Simulation summary

compound, symmetry, system, method, plasma energy of the free electrons [eV]
BaTl3Ge, I4mm, "wavelength: 532, thickness: 10", "PBEsol, from the optical spectrum", 4.01
tetragonal Li5Hg2Bi5, P4mm, -, "r2SCAN+rVV10, from the optical spectrum", 6.75
cubic Nb4Tc3Pd, Im-3m, -, "r2SCAN+rVV10, from the optical spectrum", 5.29
BaBeSn3, Pm-3m, -, "r2SCAN, from the optical spectrum", 6.36
orthorhombic ScPtZn, Pnma, -, "r2SCAN+rVV10, from the optical spectrum", 4.00
rhombohedral Nb2CN, R-3m, -, "r2SCAN, from the optical spectrum", 6.73
Pb3Zn17S17, P3m1, -, "r2SCAN, from the optical spectrum", 2.01
MoAlB MAB phase, -, "wavelength: 250, thickness: 10", "PBEsol, from the optical spectrum", 3.17
tetragonal BaPt2Cd2, I4/mmm, "wavelength: 633, thickness: 10", "PBEsol, from the optical spectrum", 4.40
SrLa2Cd2H2, I4/mmm, "wavelength: 633, thickness: 10", "r2SCAN, from the optical spectrum", 4.13
Lu3Mg3RhPd2, P-62m, "wavelength: 633, thickness: 10", "PBE, from the optical spectrum", 3.33
cubic CaGa3, Pm-3m, "wavelength: 633, thickness: 10", "PBEsol, from the optical spectrum", 7.49
tetragonal LiBi2Sb, P4/mmm, -, "r2SCAN+rVV10, from the optical spectrum", 9.51
BaRh2B2, I4/mmm, "wavelength: 633, thickness: 10", "PBEsol, from the optical spectrum", 3.21
Mg2AgGa, Fm-3m, -, "r2SCAN, from the optical spectrum", 7.68
rhombohedral HgScO2, R-3m, -, "r2SCAN+rVV10, from the optical spectrum", 3.32